First-principles data

Compound & Space group & System & Method & Remark & Nearest-neighbor distance of F in bulk, q = +2 [Å] & q_Löwdin(F), bulk, defect charge +2 [e] & Hirshfeld μ(F), bulk site, charge state +2 [μ_B] \\
\hline
SiC & F-43m, no. 216 & substitutional F on the C site at the C core of a Lomer dislocation, Burgers vector 1/2⟨110⟩, line along ⟨110⟩, glide plane (001), core structure: 5/7 ring, one defect per 12.3 Å of line & r2SCAN & an electronic state is unsure; the crystal between the cell's cores is strongly sheared & 1.79 & -0.43 & 0.05 \\